initially clean W(110) with 28.3 F atoms added per nm², recoil ejection of F from the surface, outermost F coordinated to 1 W of the surface, kicked straight out along the normal, lateral cell area 0.85 nm², 0 K by r2SCAN meta-GGA → length of its F-W bond to the surface (before the kick) 1.84 Å, Bader charge of the kicked F (before the kick) -0.51 e, mean Bader charge of the W bonded to it (before the kick) 3.03 e